DFT results

Si3GeTe4I4 (P1) was studied in r²SCAN+D3(BJ), where its largest I–ligand distance in the first coordination shell equals 2.529 angstrom.
Within HSE06+D3, GeIBr2 (C2/m) (at 2 GPa) is found to have a largest I–ligand distance in the first coordination shell of 2.475 angstrom and a dilatation ΔV/V of -19.94 %.